With r²SCAN, we obtain for substitutional Co on the Si site (Co_Si) in 3C-carborundum (net spin 0 μB at charge +1 and 1 μB at charge 0) (remark: such values missed their lab check) a PL band width W(0 K) for electron capture by the +1 state of 0.36 eV and a free-to-bound emission linewidth at 0 K (hole capture in charge state 0) of 0.34 eV. With HISS, we obtain for the As-As pair (As_N–As_N) in gallium(III) nitride (net spin 0 μB at charge +2 and 1 μB at charge +1) (remark: such values missed their lab check) a PL band width W(0 K) for electron capture by the +2 state of 0.45 eV and a free-to-bound emission linewidth at 0 K (hole capture in charge state +1) of 0.37 eV. Calculations on Ti on Hf's site next to interstitial N in monoclinic HfO2 [P21/c] (net spin 1 μB at charge 0 and 0 μB at charge -1) with DD-r²SCAN (remark: one charge is never the lowest (negative U); such values missed their lab check) yield a PL band width W(0 K) for electron capture by the 0 state of 0.58 eV. Calculations on the F-C pair (F_i–C_i) in elemental silicon (net spin 1 μB at charge 0 and 0 μB at charge -1) with DD-r²SCAN (remark: such values missed their lab check) yield a PL band width W(0 K) for electron capture by the 0 state of 0.14 eV and a free-to-bound emission linewidth at 0 K (hole capture in charge state -1) of 0.14 eV.